DFT results

amorphous 46.7In2O3·20Al2O3·33.3SiO2
functional: r2SCAN
remark: a learned potential made the glass
static k value: 11.639

amorphous La57Hf43 oxide
functional: r2SCAN
remark: a learned potential made the glass
static k value: 23.611

amorphous 63.8SnO2·23.4ZnO·6.4In2O3·6.4ZrO2
functional: r2SCAN
remark: a learned potential made the glass
static k value: 14.546

amorphous 69.5Ta2O5·20.3BaO·10.2TiO2
functional: r2SCAN
remark: a learned potential made the glass
static k value: 18.641

a-Si0.53Mg0.24B0.23O1.301N0.23
functional: r2SCAN
remark: a learned potential made the glass
static k value: 5.346

amorphous 90.5Ga2O3·9.5ZnO
functional: r2SCAN
remark: a learned potential made the glass
static k value: 11.508

amorphous La78Ti22 oxide
functional: r2SCAN
remark: a learned potential made the glass
static k value: 24.057

amorphous 94SiO2·6GeO2
functional: r2SCAN
remark: a learned potential made the glass
static k value: 3.718